DFT results

PBEsol ΔSCF on r²SCAN+rVV10 geometries run on RuAl(110) (clean surface), surface Al atom (bonded to 6 Ru and 4 Al, and to C of the adsorbate; level with the adsorbate-free surface's top heavy atom) beside reacted GaMe3 (split into CH3Ga (on Ru), CH3 (on Ru) and CH3 (on Al and Ru)), adsorbate coverage of 1.00 per nm² (remark: its lab check passed, but had no case like this; other products may be lower) finished: Al 2p3/2 chemical shift referenced to the substrate's own Al 2p3/2 line = 0.55 eV
PBE0-D3(BJ)//ωB97X-D3(BJ) run on gaseous C(OH)2, name: dihydroxocarbon (remark: not checked against measurements) finished: vertical IP = 9.63 eV, IP_ad = 8.78 eV, adiabatic EA (anion relaxes to weakly associated fragments) = 1.57 eV, vertical photodetachment energy of the anion (loosely associated fragments) = 1.36 eV
rev-vdW-DF2 run on overlayer of CH3C on Si-terminated Mo5Si3(110), in-plane cell area 1.01 nm² (remark: not checked against measurements; at best metastable in rev-vdW-DF2) finished: ΔEf per adsorbate at 9.0 nm^-2 vs. CH4(g) and H2(g), mean = 1.89 eV
HSE06+D3(BJ)//r²SCAN+rVV10 run on a single Ru adatom on bare Ge(100), with buckled dimers (p(2×2)), including any reaction with the surface (remark: the same calculation in r2SCAN+rVV10 missed its lab check; an atom lies within the surface; it reacts with the surface, and a lower structure may well be missing; the program warned about an electronic state) finished: energy required to remove the adatom from the surface to vacuum as a free atom = 4.00 eV
RPBE//r²SCAN+rVV10 run on otherwise H-covered 4H-SiC(11-20), reaction B(CH3)3(g) → B(CH3)2* + CH3* (dissociative adsorption; B(CH3)2 goes to the C atom and CH3 to the Si atom) at two bonded surface atoms (bare Si and bare C), 1.07 nm² cell (remark: r2SCAN+rVV10 missed its lab check on barriers) finished: forward reaction barrier from the adsorbed state = 0.70 eV, ETS − E(separated reactants) = 0.94 eV, activation energy of the reverse reaction = 1.54 eV, overall activation energy, largest rise from any state to a later one = 0.94 eV
r²SCAN+rVV10 run on initially bare Ag(111), after adsorbing 4.6 I per nm², 0.86 nm² cell (remark: this method missed its lab check on level shifts) finished: surface work function = 5.03 eV, work function change relative to the unmodified surface = 0.53 eV
DD-r²SCAN run on wurtzite gallium nitride, O interstitial defect, total magnetic moment 1 μB for q = -1 and 0 μB for q = -2, metastable configuration at q = -1 (remark: one charge is never the lowest (negative U); the carrier changes its orbital on the way; such barriers missed their lab check, and real ones can be far lower) finished: classical electron-capture energy barrier from the crossing of the configuration-coordinate curves, initial charge -1 = 0.04 eV, Marcus barrier for electron capture in charge state -1 = 0.12 eV, Marcus barrier for hole capture in charge state -2 = 0.30 eV
HISS run on H at an interstitial site in amorphous In-Ga-Zn oxide (In:Ga:Zn = 5:1:3 at. ratio), mean across samples (remark: a learned potential made the glass; not checked against measurements; some of its traps are shallow in r2SCAN, and may ionise in a larger cell) finished: trap depth below EC of the (+1/-1) level, with the energetically preferred site taken for each charge = -0.64 eV
r²SCAN+rVV10//rev-vdW-DF2 run on the reaction MoBr4(g) + 2 Si2H6(g) → MoSi2(s) + 2 SiBr2(g) + 6 H2(g) (remark: this method missed its lab check, putting depositions too far uphill) finished: ΔE_elec of reaction = -0.75 eV, Gibbs free energy change at 200 °C for gaseous reactants and products each at 1 bar = -3.60 eV, Gibbs free energy change at 300 °C for gaseous reactants and products each at 1 bar = -4.13 eV, Gibbs free energy change at 400 °C for gaseous reactants and products each at 1 bar = -4.66 eV
r²SCAN run on Al-doped InGaZnO4 (R3m, 25% of In sites substituted, 3.1×10²¹ cm⁻³), periodically doped crystal, Ga and Zn segregated by layer, neutral dopants, cell held at the pristine r2SCAN size and shape, no spin-orbit interaction (remark: not checked against measurements) finished: doped-to-undoped conduction band velocity ratio at the filling level for one electron per dopant, corrected for supercell band folding = 0.96, fraction of spectral weight remaining in the unfolded conduction band at the one-electron-per-dopant filling level = 95 %, fraction of conduction-band weight on aluminum at the level one electron per dopant would fill to = 1.2 %, contribution of the replaced host atom to the conduction band before doping, at the Fermi level for one electron per dopant = 6.0 %
transition-state theory with Eckart tunneling on CCSD(T)//ωB97X-D3(BJ) run on formation of MoO2Br and HBr from MoO2Br2 and a free H atom via gas-phase abstraction (remark: not checked against measurements; a far lower saddle may exist; another path may be far faster; its basis overbinds saddles with such heavy atoms, so the barrier is probably too low) finished: log₁₀[k∞(100 °C)/(cm³ molec⁻¹ s⁻¹)] = -14.7, log₁₀[k∞(200 °C)/(cm³ molec⁻¹ s⁻¹)] = -13.9, log₁₀[k∞(300 °C)/(cm³ molec⁻¹ s⁻¹)] = -13.3, log₁₀[k∞(400 °C)/(cm³ molec⁻¹ s⁻¹)] = -12.9
PBE0-D3(BJ)/SMD//B3LYP-D4 with no outer waters run on aqueous conversion of [MoCl2(OH)4]²⁻ (octahedral, triplet) to [MoOCl2(OH)2]²⁻ (trigonal bipyramidal, triplet), atom balance closed with H2O(liq) (remark: not checked against measurements) finished: ΔG° at 25 °C = 8.1 kJ/mol
r²SCAN with a full core hole run on amorphous multicomponent oxide with In, Ga and Zn cations in a mole ratio of 5:1:6, O atom (neighbours Zn at 1.96 Å (which has 4 O), Zn at 1.99 Å (4 O), In at 2.05 Å (5 O); 3.53 Å from the defect) at an O vacancy (charge 0; the missing O was bonded to 2 In and 1 Ga; nearest metals Ga at 1.5 Å, In at 1.8 Å, Zn at 3.2 Å, In at 3.3 Å and Zn at 3.4 Å), spectral broadening 1 eV, measured ZnO peak used as the energy calibration standard (remark: not checked against measurements; a learned potential made the glass; includes a lasting rearrangement of the glass) finished: X-ray absorption cross-section σ at O K-edge peak 1 of 4 = 0.94 Mb, oxygen K-edge photoabsorption cross section at peak 2 of 4 = 0.81 Mb, O K-edge XAS peak height (absolute cross section, 3rd of 4 peaks) = 0.52 Mb, maximum cross-section of the 4th of 4 peaks in the O K-edge absorption spectrum = 0.47 Mb
r²SCAN-D4/SMD//B3LYP-D4 run on breaking of the Si-O bond in a cluster model of SiO2, Si(OSiH3)(OH)F-OSiH3, on reaction with OH⁻ in the aqueous phase, 3 extra explicit H2O, [etchant] = 1 M, associative alternative to the lowest pathway found (remark: this method missed its lab check) finished: Gibbs free energy barrier at 25 °C (largest rise from the reactants or any preceding minimum) = 55.1 kJ/mol
LC-ωPBE-D3(BJ)/SMD//B3LYP-D4 with no outer waters run on the aqueous conversion of [Co(C3H5NO2S)(H2O)3] (octahedral, quartet, ligand bound by 1 amine N, 1 carboxyl O and 1 thiol S) to [Co(C3H5NO2S)(H2O)2] (trigonal bipyramidal, quartet, ligand bound by 1 amine N, 1 carboxyl O and 1 thiol S), balanced by liquid water; ligand, in any protonation state: L-cysteinate (remark: not checked against measurements) finished: ΔG° at 25 °C = -2.1 kJ/mol
ωB97M-V//ωB97X-D3(BJ) run on the gas-phase dissociation P(OEt)⁻ → P + OEt⁻ (remark: not checked against measurements) finished: E_diss at 0 K = 2.45 eV
PBEsol ΔSCF on r²SCAN+rVV10 geometries run on pristine am-InGaZnO4 surface, O atom (bonded to O, In and Zn of the surface) of adsorbed atomic O, adsorbate coverage of 0.86 per nm² (remark: its lab check passed, but had no case like this; one small patch, and a learned potential made the glass; a bond of the surface opens; less sure, as electrons probably drifted into a level that the hole pulls down) finished: BE(O 1s) relative to E_vac of the surface prior to adsorption (single-line experimental calibration) = 538.04 eV, O 1s chemical shift referenced to the substrate's own O 1s line = 1.95 eV
GGA-PBEsol run on Mo at the coincidence interface of Ru(0001) with Ta-terminated WC-type TaN(0001), one solute atom per 1.01 nm², matched at 16:13 surface cells, rotated by 13.9°, TaN strained by 2.2% and 2.2% (remark: not checked against measurements; an idealized interface, with no sites tried inside the TaN) finished: lowest segregation energy, referenced to a substitutional site in bulk Ru (negative values favour segregation) = -0.12 eV
PBEsol + Boltzmann transport with a constant mean free path run on orthorhombic Sn6Au4K in Fddd, orthorhombic, r2SCAN-optimized geometry with lattice parameters a < b < c (remark: not checked against measurements) finished: Δρ⊥/ρ0 (orbital, averaged over three axes, Bλ = 100 T·nm) = 7.4 %, Δρ⊥/ρ0 (orbital, averaged over three axes, Bλ = 1000 T·nm) = 130 %, longitudinal orbital magnetoresistance Δρ/ρ at Bℓ = 100 T nm, averaged over three axes = 4.1 %, longitudinal orbital magnetoresistance Δρ/ρ at Bℓ = 1000 T nm, averaged over three axes = 42 %
GGA-PBEsol run on hexagonal GaNiZr in P-62m, hexagonal, r2SCAN-optimized geometry finished: G/A (ballistic) across (0001) = 0.570 ×10¹⁵ S/m², G/A (ballistic) across (10-10) = 0.102 ×10¹⁵ S/m², G/A (ballistic) across (11-20) = 0.103 ×10¹⁵ S/m², G/A (ballistic) across (10-11) = 0.494 ×10¹⁵ S/m²
PBEsol on r²SCAN+rVV10 geometries run on a free-standing (111) film of 5 cation layers cut from monoclinic (P21/c) ZrO2, with 4 × (O replaced by NH) on each face per 49 Å² cell (remark: not checked against measurements; sensitive to the arrangement of H) finished: magnitude of the vacuum potential step across the slab = 0.00 eV
ωB97X-D3(BJ) run on transition state of the gas-phase reaction Hf(CH3O)3Cp + HOSiH2OSiH2OH → Hf(OSiH2OSiH2OH)(CH3O)3 + CpH, singlet path; second reactant: a molecular model of a pair of neighbouring silanols; surface modeled: silica (remark: another of the model's groups binds in the highest saddle, which may lie too low) finished: magnitude of the imaginary wavenumber = 1247 1/cm, r_Hf–O (extra reactant–reactant bond) = 2.39 Å, Hf-O Mayer bond order (extra bond between the reactants) = 0.28, net Hirshfeld charge on the first reactant moiety = 0.00 e
transition-state theory on rev-vdW-DF2//r²SCAN+rVV10 run on β-Si3N4(0001) surface with 6.0 NH2/nm² and 6.0 NH/nm², reaction N-SiH2Cl* + N2H4 → N-SiH2(NHNH2)* + HCl (co-reactant's ligand exchange; following N-H* + SiH2Cl2 → N-SiH2Cl* + HCl; the grafted Si is bonded to one NH of the surface), A = 1.50 nm² per surface cell (remark: r2SCAN+rVV10 missed its lab check on barriers; the products lie above the transition state) finished: log10 of the gas-surface reaction rate in s⁻¹ per free site at a reactant gas pressure of 1 Torr and 100 °C = -1.9, log10 of the gas-surface reaction rate in s⁻¹ per free site at a reactant gas pressure of 1 Torr and 200 °C = -1.4, log10 of the gas-surface reaction rate in s⁻¹ per free site at a reactant gas pressure of 1 Torr and 300 °C = -1.1, log10 of the gas-surface reaction rate in s⁻¹ per free site at a reactant gas pressure of 1 Torr and 400 °C = -0.8, log10(k/s⁻¹) from the adsorbed state at 100 °C = 4.9, log10(k/s⁻¹) from the adsorbed state at 200 °C = 6.2
RPBE//r²SCAN+rVV10 run on hydroxylated rutile SnO2(110), with 4.7 terminal OH and 4.7 bridging OH per nm², after replacing 4.7 OH per nm² by Cl, removal of one surface atom as SnCl4(g), surface area of 1.29 nm² per cell (remark: not checked against measurements; an upper bound; sensitive to the slab's thickness) finished: removal energy of the most easily removed site found, with surface species providing any ligands = 2.80 eV
HSE run on Mg/Hf co-substituted wurtzite Al0.67Sc0.33N with cation-site fractions of 2.08% Mg and 2.08% Hf, fully relaxed Al30Sc16HfMgN48 supercell, one special quasi-random structure (remark: this method missed its lab check) finished: theoretical VBM–CBM gap (counting any defect levels) = 4.64 eV
transition-state theory with Eckart tunneling on PBE0-D3(BJ)//ωB97X-D3(BJ) run on the gas-phase insertion Si(CH3)3(N(CH3)2) + SiF2 → CH3N(CH3)Si(CH3)2SiF2CH3 (remark: the same calculation in ωB97M-V missed its lab check on rates; may be far slower at low pressure) finished: log₁₀[k∞(100 °C)/(cm³ molec⁻¹ s⁻¹)] = -29.9, log₁₀[k∞(200 °C)/(cm³ molec⁻¹ s⁻¹)] = -27.0, log₁₀[k∞(300 °C)/(cm³ molec⁻¹ s⁻¹)] = -25.0, log₁₀[k∞(400 °C)/(cm³ molec⁻¹ s⁻¹)] = -23.7
optB88-vdW//rev-vdW-DF2 run on reaction 3 IrF6(g) + 35/4 SiH4(g) → Ir3Si5(s) + 15/4 SiF4(g) + 16 H2(g) + 3 HF(g) (remark: this method missed its lab check, putting depositions too far uphill) finished: ΔE_elec of reaction = -42.04 eV, Gibbs free energy change at 200 °C for gaseous reactants and products each at 1 bar = -47.81 eV, Gibbs free energy change at 300 °C for gaseous reactants and products each at 1 bar = -48.95 eV, Gibbs free energy change at 400 °C for gaseous reactants and products each at 1 bar = -50.13 eV
r²SCAN+rVV10 run on CF adsorbed on fluorinated monoclinic HfO2(-111), with 18.3 F per nm², coverage 0.76 per nm², intact (remark: the surface is metastable, as it has a lower form; at best metastable, as a reacted form is lower in r2SCAN+rVV10; a bond of the surface opens) finished: total Bader charge summed over the adsorbate atoms, net of nuclear charge = 0.16 e, adsorption-induced change in vacuum level, ΔE_vac = -0.14 eV, magnitude of the net Hirshfeld spin moment on the adsorbate = 0.64 μ_B
r²SCAN run on Ga2O3 in the amorphous phase, O atom (bonded to 3 Ga at 1.86 to 1.93 Å), sample 4, generated by quenching, no defect introduced (remark: such values missed their lab check; a learned potential made the glass) finished: NQCC C_Q for ¹⁷O = 5.79 MHz, quadrupolar asymmetry parameter ηQ = 0.55
RPBE run on cluster of 4 Mo atoms on Mo(110), without surface reaction (remark: the same calculation in r2SCAN+rVV10 missed its lab check) finished: energy of the heaped or upright form less the flat-lying form = 1.99 eV
PBEsol + Boltzmann transport with a constant mean free path run on Rh3Tl2S2 in R-3m, r2SCAN structure (remark: not checked against measurements) finished: Δρ⊥/ρ0 (orbital, averaged over three axes, Bλ = 100 T·nm) = 0.42 %, Δρ⊥/ρ0 (orbital, averaged over three axes, Bλ = 1000 T·nm) = 16 %, longitudinal orbital magnetoresistance Δρ/ρ at Bℓ = 100 T nm, averaged over three axes = 0.42 %, longitudinal orbital magnetoresistance Δρ/ρ at Bℓ = 1000 T nm, averaged over three axes = 14 %
r²SCAN-D4/SMD//B3LYP-D4 run on aqueous oxidation of the Si-As bond of Si(OH)3-AsH2 (a cluster model of arsenic-doped silicon) by HO2⁻, multistep oxidation in 1 M etchant with 3 extra explicit solvent waters (remark: this method missed its lab check) finished: Gibbs energy change ΔG for forming the prereaction complex from the separated reactants at 25 °C = -21.9 kJ/mol, ΔG_TS1 relative to the sum of the isolated reactants (Si–O bond making, T = 25 °C) = 15.0 kJ/mol, Gibbs free energy of the intermediate (adduct) relative to the separated reactants at 25 °C = -0.2 kJ/mol, free energy of the second transition state (formation of the As-O bond, cleavage of the Si-As and O-O bonds and hydrogen transfer) with respect to the isolated reactants at 25 °C = -12.2 kJ/mol, Gibbs free energy of the product complex relative to the separated reactants at 25 °C = -393.4 kJ/mol